A platinum dopant on a cobalt site in Ti-Co-Al compound Ti$_{4}$CoAl$_{3}$ [Cm] (1 in 5) was studied in r²SCAN, where its electronic density of states near the Fermi level (within about 0.4 eV) equals 0.865 states/eV per atom.
Within r²SCAN, the Sc-Ni compound Sc$_{5}$Ni [P$\bar{1}$] is found to have an electronic density of states near the Fermi level (within about 0.4 eV) of 1.241 states/eV per atom.
Within HSE12s, a neutral vacant aluminum site in Y-Cu-Ga-Al compound Y$_{3}$CuGa$_{2}$Al$_{3}$ [P31m] (27-atom cell) is found to have an electronic density of states near the Fermi level (within about 0.4 eV) of 0.322 states/eV per atom.
Cu2ZnAsS4 [I-42m] was studied in r²SCAN, where its electronic density of states near the Fermi level (within about 0.4 eV) equals 0.309 states/eV per atom.
Within LDA, Nb2W2S7Se [P1] is found to have an electronic density of states near the Fermi level (within about 0.4 eV) of 0.495 states/eV per atom.
Within vdW-DF-cx, a selenium dopant on a sulfur site in titanium sulfide (Ti$_{5}$S$_{4}$) [I4/m] (1 in 12) is found to have an electronic density of states near the Fermi level (within about 0.4 eV) of 0.766 states/eV per atom.
A niobium dopant on a platinum site in titanium tin platinum selenide (TiSnPt$_{2}$Se$_{8}$) [P$\bar{1}$] (1 in 4) was studied in rVV10, where its electronic density of states near the Fermi level (within about 0.4 eV) equals 0.302 states/eV per atom.
Within rev-vdW-DF2, strontium rhodium palladium germanide (Sr$_{2}$Rh$_{3}$PdGe$_{4}$) [P$\bar{4}$m2] is found to have an electronic density of states near the Fermi level (within about 0.4 eV) of 0.636 states/eV per atom.
Within optB88-vdW, a zirconium dopant on a titanium site (site 2 of 2) in Ti$_{3}$NTe [Cmcm] (1 in 18) is found to have an electronic density of states near the Fermi level (within about 0.4 eV) of 0.721 states/eV per atom.
Mg$_{2}$ZnBN$_{3}$ [I4/mmm] was studied in GGA-PBEsol, where its electronic density of states near the Fermi level (within about 0.4 eV) equals 0.121 states/eV per atom and its excess enthalpy over a mechanical mixture of P4/mmm Mg$_{3}$BN$_{3}$ and P4/mmm Zn$_{3}$BN$_{3}$ equals -17.89 meV per atom.
the Hf-Sc-Ni-Al compound HfScNi$_{2}$Al$_{10}$ [I4/mmm] was studied in MS-PBEl, where its electronic density of states near the Fermi level (within about 0.4 eV) equals 0.343 states/eV per atom.
Within GGA-PBEsol, a zinc dopant on a nickel site (site 4 of 4) in Rh-Co-Ni-Al compound RhCoNi$_{4}$Al$_{6}$ [Pmm2] (1 in 8) is found to have an electronic density of states near the Fermi level (within about 0.4 eV) of 0.449 states/eV per atom, a spin polarisation near the Fermi level of -1.49 %, a total magnetic moment per cell of 0.946 μB and a largest local spin magnetic moment μ$_{spin}$ of 0.416 μB.